| compound | symmetry | functional | result |
|---|---|---|---|
| C1 Ir1 Pd1 Y2 | P4/mmm, No. 123 | DFT-r2SCAN | Fermi-level density of states g(E$_{F}$) in the presence of SOC 0.38 per eV per atom |
| C$_{12}$H$_{16}$O$_{5}$ | P$\bar{1}$, No. 2 | r2SCAN+rVV10 | average Bader volume of C 9.4 Å³; average Bader volume of H 5.9 Å³; average Bader volume of O 13.7 Å³ |
| m = 8 monophosphate tungsten bronze W$_{4}$O$_{10}$(PO$_{4}$) | - | r2SCAN+U | P-site V$_{zz}$ -0.52 ×10²¹ V/m²; EFG asymmetry parameter η at the P site 0.53 |
| C$_{18}$H$_{10}$F$_{6}$ | P$\bar{1}$, No. 2 | r2SCAN+rVV10 | effective mass of holes at an angle of 19° to [1$\bar{1}$$\bar{1}$] 0.19 m_0; hole effective mass m$_{h}$* at 15° from [010] 1.7 m_0 |
| As4 Hf3 Ni1 Pd3 | Pm, No. 6 | DFT-r2SCAN | shear modulus μ 54.7 GPa; elastic modulus 145 GPa; Poisson's ratio 0.33; calculated density 10.5 g/cc; B 138 GPa; universal anisotropy 0.24 |
| Br4 Cd1 Cs1 Tl1 | P2$_{1}$/m, No. 11 | r2SCAN+rVV10 | average net Bader charge per Cs atom 0.86 e; average net Bader charge per Tl atom 0.70 e; average net Bader charge per Cd atom 0.98 e; average net Bader charge per Br atom -0.63 e |
| Cu1 La3 Ni3 | Cmcm, No. 63 | DFT-r2SCAN | copper 3d occupation number per atom 9.7; barycentre of the filled part of the Cu 3d band referenced to the Fermi energy -3.17 eV |
| Ba1 Cu1 O11 Ru5 | P6$_{3}$mc, No. 186 | DFT-r2SCAN | formation energy relative to the convex hull 19 meV atom⁻¹; energy of cohesion 5.16 eV per atom; calculated density 7.10 g/cc |